Calculated properties

## K2PtC2 (space group P-3m1, No. 164)
DFT (PBE) results
electron band mass: 0.27 m_e

## IrPt2 (space group Immm, No. 71)
DFT (PBE) results
volumetric mass density: 21.16 g/cm³
average nearest-neighbor distance: 2.757 angstrom
lattice parameter along the a axis: 2.801 angstrom
unit-cell edge length b: 3.916 angstrom
unit-cell parameter c: 8.335 angstrom
average of the 12 shortest interatomic distances from the Ir site: 2.780 angstrom